DFT results

compound  symmetry  functional  result
ThNiSi  I41md  r²SCAN  reflectance (450 nm) 49 %; reflectance (550 nm) 53 %; reflectance (633 nm) 51 %; reflectance (650 nm) 51 %
Gd2Cu(SeO3)4  P21/c  r²SCAN  magnetisation 0.54 T